formula; system; functional; remark; thermochemical threshold energy at 0 K [eV]
e⁻ + H₂NCH₂CH₂NH₂ → [CH₂NH₂]⁻ + CH₂NH₂ (DEA, gas phase); parent molecule: ethylenediamine; ωB97M-V//ωB97X-D3(BJ); not checked against measurements; 3.70